Simulation summary

Task: estimate the hybrid DFT (HSE06) result for S on the Se site in Zn3MgSe4 [P-43m] (alloy with an ordered atomic arrangement).
Answer: r_min(S–Zn), charge state q = 0 2.37 Å and off-centre displacement of the S atom at charge 0 0.00 Å